Computed values

r²SCAN gives RbZn2(BO3)Cl2 (R32) an in-plane (ab) hole effective mass of 1.5 m_0. r²SCAN predicts that Ge₃SiO₈ (P3₂21, no. 154) has an in-plane (ab) hole effective mass of 29 m_0 and a c-axis hole effective mass of 6.8 m_0.